Calculations on ThAu2 (P6/mmm) with r2SCAN yield a shear modulus of 34 GPa and a Young's modulus of 93 GPa.
Calculations on KBOS (Cc) with r2SCAN+rVV10 yield a shear modulus of 13.4 GPa and a Young's modulus of 35 GPa.
With r2SCAN, we obtain for CaAl2O4 (Fd-3m) a shear modulus of 51 GPa and a Young's modulus of 140 GPa.
With r2SCAN+U, we obtain for 3R-copper aluminum oxide a shear modulus of 88.6 GPa and a Young's modulus of 230 GPa.
Calculations on α-sodium manganese dioxide (C2/m) with r2SCAN+U yield a shear modulus of 70 GPa and a Young's modulus of 172 GPa.
Calculations on Hf3Ge2B4 (P-3m1) with PBE yield a shear modulus of 115 GPa and a Young's modulus of 278 GPa.
With r2SCAN, we obtain for germanium-III a shear modulus of 55 GPa and a Young's modulus of 127 GPa. As measured, Ge (Fd-3m) has a shear modulus of 54.8 GPa and a Young's modulus of 130 GPa.
With r2SCAN, we obtain for RhAsS (Pca21) a shear modulus of 102 GPa and a Young's modulus of 250 GPa.